compound	symmetry	case	functional	remark	result
NiSi₂	Fm3̄m	vacancy-mediated Zn diffusion, occupying the Si lattice site, associated with a missing Si atom	DFT-r2SCAN	-	QTAIM charge of Zn in the ground-state configuration 0.39 e; μ(Zn) in the lowest-energy state 0 μB; defect relaxation volume in the ground state -10.3 Å³; shortest Zn-Ni distance in the lowest-energy state 2.42 angstrom; shortest Zn-Si distance in the lowest-energy state 2.66 angstrom
zinc-blende ZnS(110) with one H₂S per top-layer Zn, one third dissociated to SH + H	-	surface Zn atom (bonded to 3 S, and to Cl of the adsorbate; 2.0 Å below the adsorbate-free surface's top heavy atom) beside reacted HCl (split into Cl (on Zn) and H (on S)), at a coverage of 0.82/nm²	r2SCAN on r2SCAN+rVV10 geometries	the surface is metastable, as it has a lower form; other products may be lower	Zn Bader charge (ground state) 0.99 e; final-state Bader charge of Zn, including the core-hole charge 1.49 e
beta-Ga₂O₃	C2/m	Zn_Ga-V_O pair, charge -1, on the O site with 3 Ga at 1.84 to 1.94 Å and the Ga site with 6 O at 1.94 to 2.07 Å, atom: Zn with 5 O at 1.98 to 2.15 Å, part of the defect	DFT-r2SCAN	the vacancy's electrons may be shared out unevenly	net Bader charge on Zn in the ground state 1.30 e
ZnSe	-	N_Se-Hᵢ pair, q = 0	DFT-r2SCAN	-	q_Bader(Zn) averaged over 3 atoms 2.2 Å from the defect center 0.92 e; Bader charge on a single Zn atom at 3.0 Å from the defect centre 0.76 e; q_Bader(Se) averaged over 7 atoms 3.9 Å from the defect center -0.81 e; q_Bader(Se) averaged over 3 atoms 4.1 Å from the defect center -0.82 e
wurtzite ZnO(101̄0) hydroxylated to 3.0 terminal and 3.0 bridging OH plus 3.0 adsorbed H₂O per nm²	-	surface Zn atom (bonded to 4 O, and to 2 O of the adsorbate; 1.2 Å below the adsorbate-free surface's top heavy atom) beside reacted acetylacetone (enol) (split into C5H7O2 (on Zn) and H (on O)), at a coverage of 0.75/nm²	r2SCAN on r2SCAN+rVV10 geometries	other products may be lower	Zn Bader charge (ground state) 1.39 e; final-state Bader charge of Zn, including the core-hole charge 1.99 e
anatase TiO2	I41/amd	Zn on Ti's site, charge 0, atom: Zn with 5 O at 1.94 to 2.15 Å, part of the defect	DFT-r2SCAN	metastable, as the same atoms form a lower defect	net Bader charge on Zn in the ground state 1.42 e
TiC	Fm3̄m	additional atom of zinc, C-site kick-out, with the displaced C kept in the cell	DFT-r2SCAN	-	QTAIM atomic charge q(Zn) -0.27 e; atomic magnetic moment of zinc 0 μB; Ω_rel 17.7 Å³; d_min(Zn-C) 2.04 angstrom; d_min(Zn-Ti) 2.37 angstrom
amorphous SiO2 with 4.1 OH per nm²	-	Zn atom (bonded to 3 O of the surface) of the adsorbed product of the step O-H* + O-ZnMe* → (O)2Zn* + CH4 (earlier: ZnMe2 binds at O-H and loses Me as CH4), coverage 0.69 per nm²	r2SCAN on r2SCAN+rVV10 geometries	one small patch, and a learned potential made the glass; the surface is metastable, as it has a lower form; the product may have lower forms	Zn Bader charge (ground state) 1.32 e; final-state Bader charge of Zn, including the core-hole charge 1.95 e; adsorbate Bader electron gain in the core-hole state (overstates charge transfer) 0.37
MoC	P-6m2	Zn migration by the vacancy mechanism, on Mo's site, paired with a vacancy of Mo	DFT-r2SCAN	-	Bader charge on Zn at the saddle point 0.85 e; transition-state zinc magnetic moment 0 μB; saddle-point relaxation volume 1.1 Å³; shortest Zn–C separation in the transition-state geometry 2.28 angstrom; shortest Zn–Mo separation in the transition-state geometry 2.78 angstrom
NbAl3	I4/mmm	Zn on Nb's site	DFT-r2SCAN	-	QTAIM atomic charge q(Zn) -0.49 e; atomic magnetic moment of zinc 0 μB; Ω_rel 1.9 Å³; d_min(Zn-Al) 2.71 angstrom
cuprite (Cu₂O)	-	N_O-Zn_Cu pair, charge 0, atom: Zn with 1 N at 1.83 Å and 1 O at 1.86 Å, part of the defect	DFT-r2SCAN	-	net Bader charge on Zn in the ground state 0.92 e